Simulation summary

Crystal	Symmetry	Case	Theory	Remark	Result
surface reaction CH2C(CH2)N* → CH2C(CH)N* + H* over η2-CuAl(001) (Al/Cu termination, b < c < a setting)	-	-	harmonic transition-state theory on rev-vdW-DF2	this method missed its lab check on barriers; the surface itself rearranges	log10 of the reverse rate coefficient in s⁻¹ per surface site at 300 °C, for unit coverages of the reacting species 5.5
inward transport of phosphorus atoms at the (111)-oriented rhodium surface	-	1.8 P atoms/nm², from its most stable site on the surface to that 2.15 to 4.3 Å deep	r2SCAN+rVV10 + harmonic transition-state theory on rescaled rev-vdW-DF2 geometries and vibrations	not checked against measurements; the slab may have a lower magnetic state; the saddle leads to a state with a displaced host atom	log₁₀(k/s⁻¹) at 200 °C -28.4; log₁₀(k/s⁻¹) at 300 °C -21.3; log₁₀(k/s⁻¹) at 400 °C -16.2
amorphous InZnO_x (In/Zn = 1/3)	-	O atom (of those within 4 Å) whose 1s level changes most at an O vacancy holding one H (charge +1)	HSE06 ΔSCF on r2SCAN geometries	not checked against measurements; a learned potential made the glass; some sites aren't minima in HSE06; some sites include a lasting rearrangement of the glass	1σ spread of the O 1s core-level binding-energy shift over 21 sites 0.33 eV
Ti2AlC	P63/mmc	interstitial He, under 1 bar of He, if no compound forms	PBEsol on rescaled r2SCAN geometries	not checked against measurements	log₁₀ solubility of He (He/host atomic ratio) at 100 °C -38.9; log₁₀ solubility of He (He/host atomic ratio) at 400 °C -24.3; log₁₀ solubility of He (He/host atomic ratio) at 800 °C -17.5
a-ZnSnO3	-	reaction Zn-O + NH3 → Zn-NH2 + H-O of one molecule with one Zn-O bond, at one 2.1 Å bond picked as typical, with the attacked Zn bonded to 6 O, and the leaving O to 3 Zn and 1 Sn at angles of 89°, 107° and 148° to the bond	rev-vdW-DF2 on r2SCAN+rVV10 geometries	not checked against measurements; a learned potential made the glass; other bonds change too; the search is unsure in glasses with a metal; the energy may include a settling of the glass	energy of the pre-reaction complex relative to the gas-phase molecule and the bare glass 1.38 eV
OH-terminated α-cristobalite SiO2(101) with 4.9 single Si-OH groups per nm²	-	band of the Mg-O stretch of OH2 bonded to Mg (one mode per cell) at the reacting site before the step Mg-O-H* + HfCl4 → Mg-O-HfCl3* + HCl (earlier: MgCp2 binds at O-H and loses Cp as CpH, then H2O replaces the grafted group's Cp with OH, releasing CpH), 1.6 nm² cell	rev-vdW-DF2	such values missed their lab check in r2SCAN+rVV10; other bonds also changed, which the equation doesn't show; less sure, as it couples to atoms that were held	ω_harm 427 cm^-1
A-lanthana	-	substitutional carbon on the oxygen site (C_O), net spin 0 μB at charge +4 and 1 μB at charge +3, in a metastable form at charge +3	DD-r2SCAN	it has rearranged away from the named sites; one charge is never the lowest (negative U); from an extrapolated curve; such barriers missed their lab check, and real ones can be far lower	classical electron-capture energy barrier from the crossing of the configuration-coordinate curves, initial charge +4 0.39 eV
a-HfO2 on a-InGaZn4O7	-	O atom (bonded to 1 Ga at 1.89 Å, 2 Zn at 2.00 to 2.02 Å and 1 Hf at 2.32 Å; 2.8 Å from the defect's centre; 0.6 Å into the amorphous InGaZn4O7 from the interface) at an O vacancy with 2 N in place of 2 O beside it (charge 0; 1.1 Å into the amorphous InGaZn4O7 from the interface) in a stack	r2SCAN ΔSCF on HSE06 geometries	atoms' shifts narrowly missed their lab check; one small model of the interface; includes a wider rearrangement of the stack	O 1s BE shift vs. the same atom without the defect -0.85 eV
the gas-phase oxidative addition Ir(hfac)(CO)2 + SiH4 → IrH(SiH3)(hfac)(CO)2	-	hfac: hexafluoroacetylacetonate	PW6B95-D3(BJ)//ωB97X-D3(BJ)	the same calculation in ωB97M-V missed its lab check on transition metals' reaction enthalpies	ΔH of reaction at 298 K -25.0 kJ/mol
dimer-reconstructed Si0.5Ge0.5(100) bearing OH on Si and H on Ge in all dimers, in an alternating left-right pattern along the row	-	Sn atom (in C8H26N4Sn; bonded to 4 N, and to Ge of the surface) of reacted Sn(NMe2)4 (turned into C8H26N4Sn (with H2 from the slab, on Ge)), coverage 0.82 per nm²	PBEsol ΔSCF on r2SCAN+rVV10 geometries	not checked against measurements; one random arrangement of the alloy; other products may be lower	core-level Sn 3d5/2 binding-energy shift relative to Sn bonded to 4 N in gaseous Sn(NMe2)4 -0.88 eV
gallium(III) arsenide (GaAs)	-	substitutional palladium on the gallium site (Pd_Ga), net spin 3 μB at charge 0 and 2 μB at charge -1	HISS	the spin is unsure; from an extrapolated curve; such barriers missed their lab check, and real ones can be far lower	classical electron-capture energy barrier from the crossing of the configuration-coordinate curves, initial charge 0 1.52 eV; height of the crossing point above the initial-state minimum in the configuration coordinate diagram, hole capture at q = -1 0.36 eV
gallium(III) nitride (GaN)	-	substitutional lithium on the gallium site complexed with substitutional sulfur on the nitrogen site (Li_Ga–S_N), net spin 2 μB at charge +1 and 1 μB at charge 0	DFT-r2SCAN	one charge would lose its carrier to a band; such values missed their lab check	effective mode energy in charge state +1, one-dimensional +1/0 configuration coordinate 25 meV; relaxation energy in charge state 0, from the equilibrium geometry of charge state +1 0.36 eV; S_HR in charge state 0, from the geometry of charge state +1 7.6; effective mode energy in charge state 0, one-dimensional +1/0 configuration coordinate 37 meV; emission linewidth at 0 K for electron capture by the +1 charge state 0.31 eV
the reaction cyclo[C(CH3)CH(O)CHCCH]* + O* → cyclo[C(CH3)CCCHCH(O)]* + OH* on Ir(100)	-	-	optB88-vdW//rev-vdW-DF2	not checked against measurements	reaction energy with each species adsorbed separately -0.09 eV
SiH(CH3)3* → Si(CH3)3* + H* on Mo(110) already carrying 8.0 × 10¹⁴ Cl adatoms/cm²	-	1.12 nm² cell	RPBE//rev-vdW-DF2	the layer rearranges into a higher form than its reference, and a lower one may exist	transition-state energy referenced to the vapour-phase reactant 1.91 eV
reactant complex of the gas-phase ligand exchange Ir(hfac)(CO)2 + AlCl3 → IrCl(CO)2 + Al(hfac)Cl2	-	singlet; hfac: hexafluoroacetylacetonate	ωB97X-D3(BJ)	-	Al–O separation for the bond created by the reaction 1.92 angstrom; Mayer bond order of the Al–O bond formed in the reaction 0.52
monoclinic InGaZnO4 (indium gallium zinc oxide)	P2/m	Tc on the Ga site, Ga and Zn ordered in rows, charge 0, spin 2, about Cs symmetry, nucleus: In with 6 O at 2.14 to 2.22 Å, 3.64 Å from the atom with the most spin, mean of 2 alike	PBEsol on HSE06 geometries	-	quadrupolar coupling constant C_Q of ¹¹⁵In 151 MHz; spin density integrated over the atom's Voronoi cell 0.007 electrons
gaseous GeBrI	-	name: bromoiodogermylene	binary-encounter-Bethe (BEB) theory on G0W0 levels//ωB97X-D3(BJ)	not checked against measurements	total ionization cross section at an incident electron energy of 70 eV 13.7 Å²; total ionization cross section at an incident electron energy of 100 eV 12.4 Å²; total ionization cross section at an incident electron energy of 200 eV 8.91 Å²; total ionization cross section at an incident electron energy of 500 eV 4.84 Å²; total ionization cross section at an incident electron energy of 1000 eV 2.84 Å²
monoclinic zirconium dioxide	-	substitutional iron on the zirconium site (Fe_Zr), charge -2, spin 2, about C1 symmetry, nucleus: O with 3 Zr at 2.11 to 2.21 Å and 1 Fe at 2.24 Å, 2.24 Å from the atom with the most spin, mean of 2 alike	DFT-HSE06	-	¹⁷O hyperfine coupling (A_xx + A_yy + A_zz)/3 -6.98 MHz; ¹⁷O dipolar hyperfine coupling T (A∥ = a_iso + 2T) -1.29 MHz; electric quadrupole interaction constant eQV_zz/h of O-17 -0.68 MHz; quadrupole asymmetry parameter 0.40; spin density integrated over the atom's Voronoi cell 0.026 electrons; s-orbital spin population in the atom's PAW sphere 0.003 electrons
bixbyite indium(III) oxide	-	substitutional aluminum on the indium site complexed with substitutional molybdenum on the indium site (Al_In–Mo_In), charge +1, spin 1, on the In site with 6 O at a mean 2.18 Å and the In site with 6 O at a mean 2.19 Å, about C1 symmetry, nucleus: Mo with 6 O at 2.01 to 2.17 Å, part of the defect and with the most spin	r2SCAN on HSE06 geometries	-	spin density integrated over the atom's Voronoi cell 1.599 electrons
reaction Zr(CH3CH(CH2)CH3)CpCl2* → Zr(CH3C(CH2)CH3)CpCl2* + H* on Al-terminated D023-ZrAl3(110)	-	-	RPBE//rev-vdW-DF2	the barrier may be too low, as DFT didn't follow the whole path; the top lies below the separated reactants or products	activation barrier relative to the adsorbed reactant 0.44 eV
reaction Ru(C2H5)Cp(CO)2* → Ru(cyclo[CCHCHCHCH])(C2H5)(CO)2* + H* on Ru(10-15) precovered with 8.9 O per nm²	-	1.69 nm² cell	rev-vdW-DF2	this method missed its lab check on clean surfaces' barriers; the layer rearranges into a higher form than its reference, and a lower one may exist; the layer has a lower arrangement that the search missed; the search may have missed a lower arrangement of the layer	activation barrier relative to the adsorbed reactant 0.71 eV
amorphous InGaO_x (In/Ga = 1/1)	-	Ga atom (neighbours O at 1.83, 1.85 and 1.89 Å; H at 1.65 Å; nearest metal Ga at 3.19 Å; 1.64 Å from the defect) at an O vacancy holding one H (charge +1; as H on metal; the missing O was bonded to 1 In and 2 Ga; nearest metals Ga at 1.6 Å, In at 2.2 Å, Ga at 2.8 Å, In at 3.4 Å and Ga at 3.6 Å)	HSE06 ΔSCF on r2SCAN geometries	not checked against measurements; a learned potential made the glass; includes a lasting rearrangement of the glass; without the cell's charged background, about 0.2 eV higher per unit of positive charge	ΔE_B(Ga 2p) with respect to the pristine-film Ga average 0.57 eV
Zn,W co-doped antipolar orthorhombic Pbca ZrO2 with 6.25% Zn and 6.25% W on the cation sites	-	stress-free, one quasi-random Zr28Zn2W2O64 cell	HSE06 on r2SCAN+rVV10 geometries	not checked against measurements	highest occupied electronic level measured from that of the polar Pca2_1 structure, with energies lined up at the anions 0.00 eV; conduction band minimum relative to that of the polar Pca21 phase (aligned at the anions) -0.08 eV
dimolybdenum carbide (Mo2C)	Pbcn	tantalum diffusing by the vacancy mechanism, on Mo's site, paired with a vacancy of Mo, axes a < c < b, rich limits set by the pure elements or spontaneous vacancies, ignoring other compounds	RPBE on r2SCAN geometries	the same calculation in r2SCAN missed its lab check; diffusion in real samples may be far faster	Mo-rich activation energy for diffusion via equilibrium vacancies 5.04 eV; C-rich activation energy for diffusion via equilibrium vacancies 4.76 eV